Formula & Case & Theory & Remark & Reaction energy (each species adsorbed separately) [eV] \\
\hline
Rh(C₂H₄)(acac)* → Rh(C₂H₄)* + acac* on Rh(111) & acac: acetylacetonate & r2SCAN+rVV10//rev-vdW-DF2 & this method puts whole depositions too far uphill; the slab's lower magnetic state isn't used & 0.08 \\